Computed values

[DFT (PBEsol)] AlPO4 (P21), (001) face, 13.4 Å thick: mean distance to the nearest neighbour = 1.571 Å, distance between the film's outermost nuclei = 10.06 Å, shortest distance between two atoms = 1.495 Å
[r2SCAN+D3(BJ)] orthorhombic AgF2, two-dimensional (2D) nanosheet, number of layers: 1: mean distance to the nearest neighbour = 2.085 Å, height between the outermost atoms = 1.829 Å, lattice constant a = 3.772 Å, lattice constant b = 5.934 Å